Computed values

Q: What does PBEsol give for monoclinic LaNbO4 (space group P2_1, monoclinic)?
A: The average of the 7 shortest interatomic distances from the La site is 2.466 angstrom.